{"formula": "zinc-blende GeSi", "sg": "F-43m", "case": "interstitial Fe, ordered model, charge +1, 3 unpaired electrons", "xc": "r²SCAN + T-matrix", "remark": "not checked against measurements; leaves out scattering by the defect's spin or reorientation; rough, as its electronic state depends on the k-points; the real, disordered material conducts heat much less well", "lowest resonance frequency of phonon scattering from scattering phase shifts, sharp and broad resonances alike [THz]": 2.0}
{"formula": "antipolar Pbca phase of HfO2 with 3.12% of anion sites occupied by N and 1.56% of O sites left vacant for charge compensation", "case": "Hf32O61N2 cell, energetically most favorable orientation of this phase when held to the polar phase's (001) plane at 0% equibiaxial strain", "xc": "r²SCAN+rVV10", "remark": "not checked against measurements", "total energy relative to the ferroelectric orthorhombic (Pca2_1) film [meV per formula unit]": -14.8}
{"formula": "V_O+H complex in a-InTiO with In:Ti = 5:1", "case": "averaged across sites", "xc": "HSE06 (relaxed in HSE06)", "remark": "a learned potential made the glass; not checked against measurements; leaves out levels buried in the valence band, so may be too shallow; some of its traps are shallow in r2SCAN, and may ionise in a larger cell", "filled KS defect level vs. CBM, q = -1 [eV]": -1.10}
{"formula": "(10-10) surface of β-Si3N4 bearing 4.5 NH2 and 4.5 NH per square nanometer", "case": "band of the scissor of NH2 bonded to Si (one mode per cell) at the reacting site after the step N-H* + SiMe3(NMe2) → N-SiMe3* + HNMe2, computational cell 1.3 nm² in area", "xc": "HSE06-D3(BJ)", "remark": "not checked against measurements; the product may have lower forms", "IR intensity per cell with the field normal to the surface [km/mol]": 8.0}
{"formula": "reaction cyclo[CCHCHCHCH]* → CHCHCHCHC* on Si-terminated hexagonal MoSi2(10-11)", "xc": "RPBE//rev-vdW-DF2", "remark": "not checked against measurements", "energy of reaction with all species adsorbed separately [eV]": -0.23}
{"formula": "silicon carbide (SiC)", "sg": "#216", "case": "interstitial fluorine at the 30° Shockley partial with an carbon core, Burgers vector 1/6⟨112⟩, line along ⟨110⟩, glide plane (111), core structure: glide set, with its core atoms paired along the line, one defect per 12.3 Å of line", "xc": "dielectric-dependent r²SCAN hybrid on r²SCAN geometries", "remark": "the same calculation in r2SCAN missed its lab check in Si", "defect–dislocation binding energy at midgap EF, q = -1 at the core and q = +1 in the bulk, positive for attraction [eV]": 4.16}
{"formula": "ordered Hf0.5Zr0.5O2", "sg": "#7", "case": "vacancy–vacancy defect pair (VO–VZr), O site, 2 Hf + 2 Zr neighbours at a mean 2.19 Å, net moment 0 μB at charge +2 and 1 μB at charge +1, metastable form at charge +1", "xc": "DD-r²SCAN", "remark": "a lower electronic state was found; such values missed their lab check", "relaxation energy in charge state +2, from the equilibrium geometry of charge state +1 [eV]": 2.60, "relaxation energy in charge state +1, from the equilibrium geometry of charge state +2 [eV]": 4.21}
{"formula": "amorphous HfO2 with 6.7 OH per nm², then modified (OH replaced by F: 6.7 per nm²)", "case": "recoil ejection of HfF from the surface, kick along the outward normal to the group HfF as a whole with ligands that it shared with its neighbours, which has 4 Hf-O, 2 Hf-F and 1 F-Hf bonds to the surface and whose Hf lies 3.49 Å below the highest atom, 1.19 nm² cell at 0 K, one trajectory after a recoil of 25.7 eV, the departing fragment being the kicked atoms with any ligands that hung on them, less any that have broken away", "xc": "r²SCAN molecular dynamics", "remark": "a learned potential made the glass", "elevation gain of the departing fragment at 237.01 fs [angstrom]": 6.53, "elevation gain of the departing fragment at 269.33 fs [angstrom]": 7.03, "elevation gain of the departing fragment at 302.95 fs [angstrom]": 7.52}
{"formula": "H3PO4 pathway for Si–O cleavage of the SiO_xN_y model cluster Si(NH2)(OH)2-OSiH3 in water", "case": "3 additional explicit waters, etchant concentration 1 mol/L, associative mechanism, alternative to the lowest-energy path located", "xc": "ωB97M-V/C-PCM//B3LYP-D4", "remark": "this method missed its lab check; rough, as a constrained structure stands in for a saddle", "ΔG‡(25 °C, largest rise from reactants or any earlier minimum) [kJ mol⁻¹]": 68.2}
{"formula": "freestanding (101)-oriented tetragonal HfO2 (P42/nmc) thin film with a thickness of 6 cation layers", "case": "indexed on a 3.6 × 3.6 × 5.2 Å cell, with 2 H2O taken up on each face, doped with 1 Si for Hf per 45 Å² cell, dopants in the outermost cation layer at the face with the lower vacuum level before doping", "xc": "one-shot HSE06 on r²SCAN+rVV10 orbitals and geometries", "remark": "the same calculation in r2SCAN+rVV10 missed its lab check; includes the doped film's leaving its phase", "segregation energy E_seg with respect to the middle of the film (negative values favor segregation) [eV per Si]": -0.950}
{"formula": "vanadium disilicide (VSi2)", "sg": "#180", "case": "self-supporting film (orientation (10-10), thickness 1.13 nm), 17 atomic layers, symmetric Si termination, as-cut d12 = 0.64 Å to the subsurface Si layer, T = 300 K, I ∥ [0001]", "xc": "RPBE on rescaled r²SCAN geometries", "remark": "not checked against measurements; functionals differ widely on its moments", "width-normalized ballistic conductance at ΔEF = -0.2 eV [G₀/nm]": 4.16, "width-normalized ballistic conductance at ΔEF = -0.1 eV [G₀/nm]": 4.33, "width-normalized ballistic conductance at ΔEF = +0.1 eV [G₀/nm]": 4.04, "width-normalized ballistic conductance at ΔEF = +0.2 eV [G₀/nm]": 4.36}
{"formula": "ScN", "sg": "Fm-3m", "case": "(211) surface, 15.6 Å slab, relaxed in the 1×1 cell, cut between atomic planes 0.92 Å apart, with Sc and N outermost on both sides, for the Sc atom 1.38 Å below the outermost atom", "xc": "r2SCAN", "remark": "may depend on the slab's thickness", "out-of-plane displacement Δz from the bulk site (positive outward) [angstrom]": -0.01, "displacement parallel to the surface from the ideal bulk site [angstrom]": 0.12, "net Bader charge [e]": 1.89, "minimum Sc-N distance [angstrom]": 2.126}
{"formula": "reactant-side complex (gas-phase protolysis, ScBr3 + CH3SH → Sc(CH3S)Br2 + HBr)", "case": "singlet state", "xc": "ωB97M-V//ωB97X-D3(BJ)", "remark": "not checked against measurements", "relative enthalpy ΔH at 298 K (isolated reactants taken as zero) [kJ mol⁻¹]": -112.3}
{"formula": "Si3H8* scission to SiH3SiHSiH3* + H* on Si-terminated IrSi (011) (axis convention b < a < c) precovered by 8.9 Cl nm⁻²", "case": "slab area 1.57 × 10⁻¹⁴ cm² per cell", "xc": "optB88-vdW//rev-vdW-DF2", "remark": "the same calculation in rev-vdW-DF2 missed its lab check on clean surfaces' barriers", "activation barrier relative to the adsorbed reactant [eV]": 0.78}
{"formula": "initially clean MgO(100) in which O is replaced by 2 Cl, 0.7 per square nanometre", "case": "recoil ejection of MgCl from the surface, whole MgCl group kicked away from the surface along its normal, ligands shared with neighbours included, 4 Mg-O and 3 Cl-Mg surface bonds, Mg 2.45 Å below the topmost atom, 1.41 nm² slab cell at 0 K", "xc": "r²SCAN molecular dynamics", "remark": "not checked against measurements; the threshold for a recoil of one of its atoms alone could be quite different", "recoil energy at the ejection threshold [eV]": 14.8, "threshold recoil energy divided by the unrelaxed removal energy": 1.39}
{"formula": "α-cristobalite SiO2(101) at a hydroxyl coverage of 4.9 nm⁻² (one OH per silanol Si)", "case": "reaction O-H* + ZrCp(NMe2)3 → O-Zr(NMe2)3* + CpH (first ligand exchange), simulation box cross-sectional area: 1.63 nm2", "xc": "r²SCAN+rVV10", "zero-point energy correction to the activation barrier from the adsorbed state [eV]": -0.14, "zero-point energy of the transition state relative to that of the isolated reactants [eV]": -0.15, "ZPE correction to E_ads (before reaction) [eV]": 0.00}
{"formula": "reaction Ni(dmap)2* → Ni(dmap)* + dmap* on Ni/Si-terminated NiSi(111) precovered with 7.8 Ni per nm²", "case": "1.54 nm² cell, dmap: 1-dimethylamino-2-propoxide", "xc": "rev-vdW-DF2", "remark": "this method missed its lab check on clean surfaces' barriers; the barrier may be too high, as the path starts above the reactants' lowest state; the clean surface was searched harder than the layer; DFT didn't follow the whole path; it binds differently on the clean surface", "coverage-induced shift of the transition-state energy from its clean-surface value, both relative to the gas phase [eV]": 1.56}
{"formula": "thermal ALD cycle Ir(CH2CHCH2)(CO)3 / purge / N2O / purge for Ir on Ir(111)", "case": "doses: 10 Pa for 2 s then 100 Pa for 10 s, with 5 s purges", "xc": "a mean-field microkinetic model on optB88-vdW//rev-vdW-DF2 (worse than guessing on published processes)", "remark": "this model missed its lab check; the model has no sink for the precursor's carbon, so any that stays limits growth; unlimited, CVD-like growth from an endless supply of gas, with solid C favoured; the outcome rests on a by-product's vapour pressure, which is very unsure", "net Ir gain per ALD cycle at a substrate temperature of 400 °C [atoms/nm²]": 1400}
{"formula": "diamond cubic Si", "sg": "Fd-3m", "case": "Zn on Si's site next to interstitial Co, net spin 0 μB at charge +1 and 1 μB at charge 0", "xc": "HISS", "remark": "may be a broken-symmetry spin state; the spin is unsure", "generalized coordinate change ΔQ, charge states +1/0 [amu^½ Å]": 1.61, "largest shift in atomic position between the relaxed +1 and 0 charge states [angstrom]": 0.14}
{"formula": "gallium arsenide (GaAs)", "case": "gold dopant on a gallium site (AuGa), charge +1, spin 3/2, about C3v symmetry, nucleus: As with 3 Ga at 2.46 to 2.47 Å and 1 Au at 2.53 Å, 2.53 Å from the atom with the most spin", "xc": "DD-PBE0 on HSE06 geometries", "remark": "the ground state is unsure", "integrated spin magnetization in the atom's Voronoi volume [electrons]": 0.317}
{"formula": "aqueous Si-N acid hydrolysis of SiF3-NHSiH3 (SiN cluster model) with H3O⁺", "case": "associative pathway, 2 additional explicit waters, etchant concentration 1 mol/L", "xc": "ωB97M-V/SMD//B3LYP-D4", "remark": "this method missed its lab check; ωB97M-V's Si-N barriers are far below those from measured etch rates", "ΔG‡ component at 25 °C from the electronic energy in vacuum [kJ mol⁻¹]": 7.4, "continuum solvation contribution to the Gibbs energy of activation at 25 °C [kJ mol⁻¹]": -6.9, "ΔZPE term of the free-energy barrier ΔG‡ at 25 °C [kJ mol⁻¹]": 6.9, "ΔH_therm contribution to ΔG‡(25 °C) [kJ mol⁻¹]": 0.9, "ΔG‡ − ΔH‡ at 25 °C (entropic term, −TΔS‡) [kJ mol⁻¹]": 45.3}
{"formula": "(001) CuCl2 surface", "case": "reaction Cu* + 2 Cl* + 2 iPrOH(g) → Cu vacancy + Cu(OiPr)2(g) + 2 HCl(g) at a top Cu atom (originally bonded to 4 Cl), periodic surface cell, 1.67 nm² in area", "xc": "RPBE//r²SCAN+rVV10", "remark": "r2SCAN+rVV10 missed its lab check on which materials etch; a lower magnetic state may exist; its electronic state is in doubt", "ΔE_rxn per atom removed (overall reaction) [eV]": 2.64}
{"formula": "one additional N atom incorporated in an amorphous W36Si14N50 matrix", "case": "in one cell, at the most stable site, with nearby atoms Si 1.69, W 1.87, W 2.17 Å away, without zero-point energy", "xc": "r2SCAN", "remark": "not checked against measurements; a learned potential made the glass", "energy of solution per solute atom at the most favorable site with respect to gas-phase N2 [eV]": -1.46}
{"formula": "β-gallium oxide", "sg": "#12", "case": "hafnium–vacancy defect pair (HfGa–VGa), charge -1, spin 1/2, on the Ga site with 4 O at a mean 1.84 Å and the Ga site with 4 O at a mean 1.84 Å, about Cs symmetry, nucleus: Ga with 4 O at 1.83 to 1.86 Å, 3.27 Å from the atom with the most spin, mean of 2 alike", "xc": "r²SCAN on HSE06 geometries", "remark": "this charge is never the stable one", "CQ(⁶⁹Ga) [MHz]": 13.5, "integrated spin magnetization in the atom's Voronoi volume [electrons]": -0.001}
{"formula": "N vacancy near the Si3N4/Al0.25Ga0.75N interface, polar faces of Al0.25Ga0.75N", "case": "in the Al0.25Ga0.75N layer, 1.4 Å from its metal-polar (0001) boundary with Si3N4 (interface 1)", "xc": "HISS", "remark": "one site in one model; shallow levels aren't counted", "stable charge state at the VBM of Al0.25Ga0.75N [e]": 3, "equilibrium charge state with EF at the conduction band edge of Al0.25Ga0.75N [e]": -1}
{"formula": "rhodium aluminide (RhAl)", "sg": "#221", "case": "palladium dopant on a rhodium site (PdRh)", "xc": "r2SCAN", "partial charge on palladium from Bader analysis [e]": -1.72, "Pd site moment, m(Pd) [μB]": 0, "defect relaxation volume [Å³]": 2.1, "minimum Pd-Al distance [angstrom]": 2.61, "minimum Pd-Rh distance [angstrom]": 2.98}
{"formula": "gallium nitride (GaN)", "case": "arsenic–iron defect pair (AsN–FeGa), charge +1, spin 2, about C3v symmetry, nucleus: Ga with 4 N at 1.94 to 1.95 Å, 3.25 Å from the atom with the most spin, mean of 6 alike", "xc": "HSE06", "remark": "may be spin-contaminated; the isotropic part lacks core polarization", "principal value of A(⁶⁹Ga) closest to zero [MHz]": 8.44, "intermediate-magnitude principal value of the ⁶⁹Ga hyperfine tensor [MHz]": 9.19, "⁶⁹Ga A-tensor eigenvalue of largest magnitude [MHz]": 13.2}
{"formula": "a single Ga adatom on monolayer h-BN", "xc": "rev-vdW-DF2", "remark": "the same calculation in r2SCAN+rVV10 missed its lab check on barriers", "lowest hopping diffusion barrier [eV]": 0.020}
{"formula": "gallium zinc oxide (amorphous, 1 Ga per 2 Zn)", "case": "Ga atom (bonded to 4 O; 2.64 Å from the defect) at interstitial H (charge +1; as a hydroxyl; nearest metals Zn at 2.4 Å, Zn at 2.5 Å, Ga at 2.6 Å, Zn at 2.7 Å and Ga at 3.4 Å)", "xc": "r2SCAN", "remark": "such values missed their lab check; a learned potential made the glass; includes a lasting rearrangement of the glass; the sign means little, as η is near 1", "⁷¹Ga quadrupole coupling constant (C_Q) [MHz]": -7.4, "ηQ": 0.92}
{"formula": "zirconium disilicide (ZrSi2)", "sg": "#63", "case": "isolated [100] wire in vacuum, 0.59 nm in diameter,, 6 atoms per unit cell, composition Zr2Si4", "xc": "PBEsol + non-self-consistent spin-orbit coupling on rescaled r²SCAN geometries", "remark": "run without spin, though it may be magnetic", "density of states at the Fermi level [states/(eV atom)]": 1.45}
{"formula": "hydroxylated bixbyite In2O3(111) (3.4 bridging OH nm⁻²)", "case": "reaction O-H* + O-InCl2* → (O)2InCl* + HCl (later ligand exchange; following O-H* + InCl3 → O-InCl2* + HCl; the grafted In is bonded to one O and one OH of the surface), slab model with a 1.78 nm² lateral cell", "xc": "r²SCAN+rVV10", "zero-point vibrational energy correction to the barrier height [eV]": -0.13, "difference in zero-point energy between the separated products and the reactant state (products minus reactant) [eV]": -0.16}
{"formula": "Si-O scission of Si(CH2OH)(OH)2-OSiH3 by H2O aided by H3PO4 in water, modelling a low-k film or a silane-derived monolayer", "case": "associative pathway, 3 additional explicit waters, etchant concentration 1 mol/L", "xc": "ωB97M-V/SMD//B3LYP-D4", "remark": "this method missed its lab check; a structure keeps a stray imaginary mode", "ΔEel(separated reactants → TS1, Si–O formation + H transfer) [kJ mol⁻¹]": -3.8}